Calculated properties

[LAK with a full core hole on r2SCAN geometries] amorphous InGaZnO4 (cooled at 270 K/ps), O atom (neighbours Zn at 1.91 Å (which has 4 O), Zn at 1.95 Å (3 O), Zn at 2.05 Å (4 O), In at 2.23 Å (5 O); 2.68 Å from the defect) at an O vacancy (charge 0; the missing O was bonded to 2 In, 1 Ga and 1 Zn; nearest metals Ga at 1.6 Å, In at 1.9 Å, Zn at 2.0 Å, In at 2.3 Å and In at 3.6 Å), 1 eV broadening, energy scale calibrated to ZnO's measured peak (remark: not checked against measurements; a learned potential made the glass): peak cross-section of the O K-edge absorption (1st of 4 peaks) = 1.08 Mb, peak cross-section of the O K-edge absorption (2nd of 4 peaks) = 0.62 Mb, peak cross-section of the O K-edge absorption (3rd of 4 peaks) = 0.41 Mb, peak cross-section of the O K-edge absorption (4th of 4 peaks) = 0.42 Mb
[HSE06-D3(BJ)//r2SCAN+rVV10] amorphous SiO₂ with 4.1 OH/nm², Mo(CO)6 adsorbed on a full inhibitor layer of HCOOH (bound by HCOOH + OH* → CHO2* + H2O; 4.1 per nm²), 1.45 nm² periodic slab model (remark: not checked against measurements; one patch of a glass that a learned potential made; the slab has a lower form): molecular adsorption energy (negative if bound) = -0.60 eV
[DFT-PBEsol] Ag_2 on H-terminated Si(100)-(2×1), one H per dimer atom, unreacted with the surface (remark: the same calculation in r2SCAN+rVV10 missed its lab check): energy of the heaped or upright form less the flat-lying form = 0.43 eV
[DFT-r2SCAN] oxygen diffusion along the (101̄2)[12̄10] symmetric tilt grain boundary in hexagonal close-packed ruthenium (remark: this method missed its lab check): activation energy including any defect formation (along [1-210]) = 0.85 eV, activation energy including any defect formation (along [10-1-1]) = 2.39 eV, activation energy in the easiest direction minus the bulk's = -0.28 eV, activation energy in the easiest direction minus the bulk's, plus the segregation energy = -1.55 eV
[PBEsol on HSE06 geometries] monoclinic HfO2 in P21/c, F on O's site next to a vacancy of O, charge -2, spin 1/2, on the O site with 4 Hf at a mean 2.20 Å and the O site with 3 Hf at a mean 2.08 Å, about C1 symmetry, nucleus: Hf with 6 O at 2.06 to 2.32 Å, with the most spin (remark: hardly checked against measurements for such a metal; the orbital term is left out, and may be large; the isotropic part lacks core polarization): isotropic ¹⁷⁷Hf hyperfine coupling a = 2.08 MHz, axial ¹⁷⁷Hf hyperfine coupling b (A∥ = a + 2b) = 5.77 MHz